Calculated properties

According to r2SCAN meta-GGA, a sodalite-type Mg₄P₆N₁₂S(100) slab has a surface energy of 2.08 J/m². At the DFT (PBE) level, an YRu₂Si₂(001) slab (I4/mmm) shows a surface energy of 1.53 J/m².